Computed values

Crystal  Symmetry  System  Theory  Remark  Result
Al3As2N  Cmc21  -  PBEsol  -  static dielectric constant κ 13.3
ordered Mg0.5Zn0.5Lu  Fm-3m, No. 225  -  PBEsol  -  C44 51.51 GPa; Drude ħω_p (rms average over x, y and z) 3.462 eV; ρ × λ (directional average) 14.84 10⁻¹⁶ Ω m²; Hill-averaged Poisson ratio 0.270; longitudinal acoustic velocity (polycrystalline average) 3.485 km s⁻¹; transverse wave speed cT in a polycrystalline solid 1.957 km s⁻¹
Sr2MgSe3  Immm  -  LAK  -  E_f -1.89 eV atom⁻¹
ilmenite-type ZnGeO3  R-3  -2.4% biaxial strain in the (0001) plane  r2SCAN  -  E_strained − E_unstrained 17.42 meV atom⁻¹; half-trace of the in-plane stress tensor (compression negative) -12.07 GPa
Ca3Cd2Cu2As4  P-3m1, No. 164  -  PBEsol  -  shear modulus (VRH average) 39.94 GPa; polycrystalline Young's modulus (Hill) 99.00 GPa; C11 140.7 GPa; C12 46.10 GPa; C13 33.25 GPa
Mo5Pt  Cmmm, No. 65  -  PBEsol  without LO-TO splitting  highest-frequency Γ mode without LO–TO splitting 242 cm-1
Zn3PCl3  Pm, No. 6  -  HSE06  -  calculated minimum direct band gap 2.676 eV; orientationally averaged effective hole mass (harmonic average) 0.428 m_0; shear modulus (VRH average) 13.79 GPa; polycrystalline Young's modulus (Hill) 35.65 GPa; Hill-averaged Poisson ratio 0.292; longitudinal acoustic velocity (polycrystalline average) 3.851 km s⁻¹
Li2In  I4/mmm, No. 139  fixed Mg2In cell  r2SCAN  doubtful  average vF 9.513 10⁵ m/s